At the r²SCAN level, LaFe5Al7 (Imm2) shows a Js of 0.67 T and a Fermi-level spin polarization of -39 %. Experiment gives LaFe5Al7 (phase not stated) a saturation moment per atom of 0.415 μB (iron magnetization per formula unit).
According to r²SCAN, Am2Sn2O7 (Fd-3m, #227) has a Js of 0.95 T.
According to r²SCAN, LaCo4Ge2 (P42/mnm) has a Js of 0.65 T and a Fermi-level spin polarization of -36 %.
According to r²SCAN, Sr8AgGa2 (Cm, #8) has a Js of 0.022 T and a Fermi-level spin polarization of 35 %.
At the r²SCAN level, Ni5Si (Cmmm) shows a Js of 0.35 T and a Fermi-level spin polarization of -53 %.
At the r²SCAN level, U2MnCo3Si4 (P-4m2, #115) shows a Js of 0.19 T and a Fermi-level spin polarization of -7 %.
At the r2SCAN+U level, Co3TeO8 (P63mc, #186) shows a Js of 0.095 T.
According to r2SCAN+U+rVV10, Fe2GaCl8 (Cm, #8) has a Js of 0.38 T.
At the r2SCAN+rVV10 level, CeNpSe2S (Cmcm) shows a Js of 0.43 T and a Fermi-level spin polarization of 100 %.
According to r²SCAN, Hf2CoRh (P4/mmm, #123) has a Js of 0.26 T and a Fermi-level spin polarization of 37 %.
According to r²SCAN, MnCu3Zn12 (P4/mmm, #123) has a Js of 0.17 T and a Fermi-level spin polarization of -22 %.
According to r²SCAN, Ba2Mg6PdZn (Fm-3m, #225) has a Js of 0.073 T and a Fermi-level spin polarization of 37 %.
According to r²SCAN, Eu2YbTaO6 (C2/m, #12) has a Js of 1.10 T and a Fermi-level spin polarization of 100 %.
At the r²SCAN level, La2CuMnSe5 (Cmc21, #36) shows a Js of 0.22 T and a Fermi-level spin polarization of 76 %.
According to r2SCAN+U, MgNi2O4 (Pbcm, #57) has a Js of 0.37 T.
At the r2SCAN+U+rVV10 level, RbTl2VBr6 (R-3, #148) shows a Js of 0.068 T.